{"compound": "amorphous In-Ga-Zn oxide (In:Ga:Zn = 1:1:2)", "system": "Zn atom (bonded to 4 O at 1.89 to 1.99 Å), defect-free, quenched sample 5", "method": "r²SCAN with semicore states", "remark": "such values missed their lab check; a learned potential made the glass", "⁶⁷Zn quadrupole coupling constant (C_Q) [MHz]": 18.5}
{"compound": "gas-phase DI channel e⁻ + CHF=CH → 2e⁻ + CHFC + H⁺", "system": "parent molecule: 2-fluorovinyl radical", "method": "r²SCAN-D4//ωB97X-D3(BJ)", "remark": "not checked against measurements", "thermochemical threshold at 0 K [eV]": 17.99}